Task: estimate the r2SCAN on PBEsol geometries result for a random distribution of interstitial nitrogen in cobalt (Co) in P6₃/mmc, #194 (6.2 per 100 host sites, ferromagnetic initial configuration) (remark: this functional tends to overestimate metals' moments).
Answer: g(EF), electronic density of states per atom at the Fermi level 0.77 states/(eV atom)

Task: estimate the PBEsol on rescaled r2SCAN geometries result for a free-standing 0.83 nm diameter [10-10] nanowire of WC in P-6m2 (26 atoms per repeat, as W13C13).
Answer: g(EF), electronic density of states per atom at the Fermi level 0.419 states/(eV atom)

Q: What does RPBE on rescaled r2SCAN geometries give for a free-standing [001] NW (diameter 0.76 nm) of platinum silicide (PtSi) in Pnma, #62 (18 atoms per unit cell, composition Pt₉Si₉) (remark: partly reconstructed from the ideal cut)?
A: The broadened density of states at the Fermi level (EF in the band gap) is 0.152 states/(eV atom).

Task: estimate the r2SCAN meta-GGA result for a freestanding 1.77-nm-thick (100)-oriented thin film of cobalt disilicide (CoSi₂) in Fm-3m, #225 (13 atomic layers, symmetric Si termination).
Answer: g(EF), electronic density of states per atom at the Fermi level 0.393 states/(eV atom)

Q: What does RPBE on rescaled r2SCAN geometries give for a free-standing [2-1-10] NW (diameter 0.94 nm) of ruthenium (Ru) in P6₃/mmc, #194 (14 atoms per period) (remark: functionals differ widely on its moments; its moments gain little, and may vanish with more k-points)?
A: The g(EF), electronic density of states per atom at the Fermi level is 1.75 states/(eV atom).

Task: estimate the LDA on PBEsol geometries result for a random distribution of interstitial carbon in rhodium aluminide (RhAl) in Pm-3m, #221 (c = 6.1/100 per lattice site) (remark: a cell changed shape, which a film might not allow).
Answer: g(EF), electronic density of states per atom at the Fermi level 0.33 states/(eV atom)

Task: estimate the DFT (PBEsol) result for amorphous ZrN (melt-quenched) (remark: a learned potential made the glass).
Answer: electronic DOS N(εF) per atom 0.37 states/(eV atom) and energy above the Fm-3m crystal 0.525 eV/atom

Task: estimate the r2SCAN meta-GGA result for a free-standing [111] NW (diameter 0.45 nm) of aluminum (Al) in Fm-3m, #225 (7 atoms per period).
Answer: g(EF), electronic density of states per atom at the Fermi level 0.207 states/(eV atom)

Q: What does PBEsol on rescaled r2SCAN geometries give for a freestanding 2.31-nm-thick (100)-oriented thin film of iridium (Ir) in Fm-3m, #225 (12 ML thick)?
A: The g(EF), electronic density of states per atom at the Fermi level is 0.983 states/(eV atom).

Q: What does RPBE on rescaled PBEsol geometries give for a free-standing 1.8 nm thick (110) film of CoAl in Pm-3m (9 atomic layers)?
A: The g(EF), electronic density of states per atom at the Fermi level is 0.428 states/(eV atom).

Q: What does r2SCAN on PBEsol geometries give for randomly placed Si atoms on W sites in W2N in I41/amd (3.1 per 100 lattice sites, or 5% of the W sites) (remark: many defects may have changed form on relaxing)?
A: The g(EF), electronic density of states per atom at the Fermi level is 0.46 states/(eV atom).

Q: What does DFT (PBEsol) give for randomly placed Os atoms on Al sites in OsAl in Pm-3m (6.1 per 100 lattice sites, or 12% of the Al sites) (remark: run without spin, though such a defect may be magnetic)?
A: The g(EF), electronic density of states per atom at the Fermi level is 0.71 states/(eV atom).

Task: estimate the r2SCAN meta-GGA result for a free-standing 1.04 nm thick (100) film of RuAl in Pm-3m (7 atomic layers, both faces Al-terminated, with 5.6 F atoms/nm² adsorbed in an ordered layer on the top face).
Answer: DOS at EF per conductor atom 0.603 states/(eV atom)

Task: estimate the RPBE on rescaled r2SCAN geometries result for a freestanding 1.25-nm-thick (001)-oriented thin film of titanium monosilicide (TiSi) in Pnma, #62 (thickness 20 atomic layers, two mixed Si/Ti surfaces, each cut 1.13 Å above the underlying Si/Ti layer).
Answer: g(EF), electronic density of states per atom at the Fermi level 0.743 states/(eV atom)

Task: estimate the r2SCAN on PBEsol geometries result for a random distribution of interstitial carbon in rhodium metal (Rh) in Fm-3m, #225 (c = 12.0/100 per lattice site).
Answer: g(EF), electronic density of states per atom at the Fermi level 1.4 states/(eV atom)

Q: What does DFT (PBEsol) give for a random distribution of interstitial oxygen in IrAl in Pm-3m, #221 (c = 2.8/100 per lattice site)?
A: The g(EF), electronic density of states per atom at the Fermi level is 0.24 states/(eV atom).

Q: What does RPBE on rescaled r2SCAN geometries give for a free-standing [100] NW (diameter 1.3 nm) of scandium trialuminide (Al₃Sc) in Pm-3m, #221 (32 atoms per unit cell, composition Al₂₄Sc₈)?
A: The g(EF), electronic density of states per atom at the Fermi level is 0.325 states/(eV atom).

Q: What does PBEsol on rescaled r2SCAN geometries give for a freestanding 1.82-nm-thick (110)-oriented thin film of nickel monoaluminide (NiAl) in Pm-3m, #221 (9 layers of atoms, upper face decorated with ordered nitrogen adatoms at an areal density of 8.6 nm⁻²)?
A: The DOS at EF per conductor atom is 0.420 states/(eV atom).

Q: What does LDA on PBEsol geometries give for a random distribution of interstitial carbon in tantalum (Ta) in Im-3m, #229 (c = 12.0/100 per lattice site)?
A: The g(EF), electronic density of states per atom at the Fermi level is 0.92 states/(eV atom).

Task: estimate the RPBE on rescaled r2SCAN geometries result for a free-standing [0001] NW (diameter 1.56 nm) of molybdenum phosphide (MoP) in P-6m2, #187 (42 atoms per unit cell, composition Mo₂₁P₂₁) (remark: functionals differ widely on its moments; its moments gain little, and may vanish with more k-points).
Answer: g(EF), electronic density of states per atom at the Fermi level 0.718 states/(eV atom)

Task: estimate the DFT (PBEsol) result for random substitution of silicon by germanium in nickel monosilicide (NiSi) in Pnma, #62 (6% of Si sites, equivalent to 3.1 per 100 total lattice sites).
Answer: g(EF), electronic density of states per atom at the Fermi level 0.27 states/(eV atom)

Q: What does PBEsol on rescaled r2SCAN geometries give for a free-standing 0.45 nm diameter [100] nanowire of TiAl in P4/mmm (indices of the four-atom cell, 4 atoms per repeat, as Al2Ti2)?
A: The g(EF), electronic density of states per atom at the Fermi level is 0.650 states/(eV atom).

Task: estimate the r2SCAN on PBEsol geometries result for non-crystalline Ir₈₀Si₂₀ (quenched from the melt) (remark: a learned potential made the glass).
Answer: electronic DOS N(εF) per atom 0.77 states/(eV atom)

Q: What does LDA on PBEsol geometries give for random substitution of nitrogen by hydrogen in tantalum nitride (TaN) in Fm-3m, #225 (6% of N sites, equivalent to 2.9 per 100 total lattice sites) (remark: the perfect host distorts too)?
A: The g(EF), electronic density of states per atom at the Fermi level is 0.31 states/(eV atom).